wurtzite GaN [#186], Li–Fe defect pair (Li_Ga–Fe_Ga), charge 0, spin 5/2, about C1 symmetry, nucleus: Ga with 4 N at 1.93 to 1.95 Å, 5.54 Å from the atom with the most spin | r²SCAN on HSE06 geometries (remark: the ground state is unsure; may be spin-contaminated) | ⁶⁹Ga quadrupole coupling constant: 12.5 MHz | net unpaired spin inside the atomic Voronoi polyhedron: -0.007 electrons
monoclinic Ga2O3, oxygen divacancy (v_O–v_O), charge +1, spin 1/2, on the O site with 3 Ga at a mean 1.91 Å and the O site with 3 Ga at a mean 1.87 Å, about C1 symmetry, nucleus: Ga with 4 O at 1.83 to 1.91 Å, 5.79 Å from the atom with the most spin | HSE (remark: this charge is never the stable one) | ⁶⁹Ga quadrupole coupling constant: 22.7 MHz | asymmetry parameter of the electric-field-gradient (EFG) tensor: 0.31 | net unpaired spin inside the atomic Voronoi polyhedron: 0.004 electrons | PAW-sphere s spin population of the atom: 0.002 electrons | l = 1 component of the spin population in the atom's PAW sphere: 0.002 electrons